Calculated properties

Calculations on a neutral Sb atom on Si's site in clean P-terminated Si(001)-2×1 (calculated in a cell of 2.36 square nanometers) with RPBE//r2SCAN+rVV10 (remark: r2SCAN+rVV10 missed its lab check; a carrier lies partly on the slab's underside; a state is metallic, and so sensitive to the k-mesh) yield an E(layer 2) − E(layer 9), negative if favorable of -0.55 eV, a layer-9-to-layer-3 segregation energy at a between-row site, negative for favourable segregation of -0.24 eV, an E$_{seg}$ from layer 9 to layer 4 between dimer rows, negative if favourable of -0.12 eV, a segregation energy from the ninth atomic layer to the fourth atomic layer (under a dimer row), negative if favorable of 0.22 eV and an E$_{seg}$ (9th → 6th atomic layer), negative when favorable of 0.05 eV.